Within PBEsol, NiCu8Sb3 in I-4m2 (+0.5% uniaxial strain along [001]) is found to have a mean transverse normal strain of -0.173 %.

Within rev-vdW-DF2, hexagonal WReS4 in P-6m2, No. 187 (at 6 GPa) is found to have a D(E) averaged from about 0.2 eV below to about 0.2 eV above E_F of 0.507 states/eV per atom.

Within PBE, B1 baria is found to have an atomic volume of 22 Å3/atom.

Within PET-MAD-S 1.6 (machine-learned potential), monoclinic Ge2WO5 in C2/m, No. 12 (remark: without LO-TO splitting) is found to have a highest optical phonon frequency at Γ of 957 cm⁻¹.

Within MACE-MPA-0 (machine-learned potential), monoclinic TaZr4Ti3Si8 in Pm, No. 6 is found to have an E_f of -0.8 eV per atom.

Al6InN7 in R-3m (at 6 GPa) was studied in PBEsol, where its computed electronic band gap equals 3.1 eV.

orthorhombic CoVSi2 in Pmmm, No. 47 was studied in PBE, where its atomic volume equals 12 Å3/atom.

Within PET-OMat-S (machine-learned potential), tetragonal Ni5Zn4Sn in P4/mmm, No. 123 is found to have an E_f of -0.2 eV per atom.

Within r2SCAN+D3(BJ), hexagonal BaSi2 (barium silicide) in P6/mmm, No. 191 (at 2 GPa) is found to have a D(E) averaged from about 0.2 eV below to about 0.2 eV above E_F of 0.541 states/eV per atom.

Within PBEsol, trigonal CuAl2 (copper dialuminide) in P-3m1, No. 164 is found to have a density of 4.541 g/cm^3, an avg. NN distance r_NN of 2.550 Å, a cell length a of 2.833 Å, a lattice constant c of 6.180 Å and an average distance from the Cu site to its 6 nearest neighbors of 2.550 Å. Measurements on CuAl2 (θ, tetragonal, I4/mcm) find a density of 4.34 g/cm³.

Co2Pd4Ge2Si in Pm (on the lattice of Pt2Pd4Ge2Si) was studied in PBE, where its D(E) averaged from about 0.2 eV below to about 0.2 eV above E_F equals 0.663 states/eV per atom, its spin polarisation near the Fermi level equals -57.35 % and its largest atomic spin magnetic moment equals 1.300 μB.

tetragonal Ti5C2N3 in I4/mmm, No. 139 (-3% uniaxial strain along [001]) was studied in PBE, where its computed electronic band gap equals 0.0 eV.

orthorhombic SnO (tin(II) oxide) in Cmce, No. 64 was studied in MACE-MPA-0 (machine-learned potential) (remark: doubtful: it includes the strain energy of another functional's geometry), where its E_f equals -1.3 eV per atom. In experiments on SnO (tetragonal, P4/nmm), the formation enthalpy is -280.71 kJ/mol (298 K).

orthorhombic InGa6Sb7 in Imm2, No. 44 was studied in PBEsol, where its d_max from Sb to its first coordination shell equals 2.805 Å.

SnZnSSe in P-6m2 (at 2 GPa) was studied in rev-vdW-DF2, where its cell length a equals 3.833 Å, its lattice constant c equals 16.66 Å, its density equals 4.622 g/cm^3, its avg. NN distance r_NN equals 2.474 Å, its shortest bond length from S to its first coordination sphere equals 2.224 Å and its d_max from S to its first coordination shell equals 2.224 Å.

hexagonal ScRuGe in P-62m, No. 189 (-3.6% biaxial strain in the (0001) plane) was studied in PBE (remark: doubtful), where its D(E) averaged from about 0.2 eV below to about 0.2 eV above E_F equals 0.559 states/eV per atom.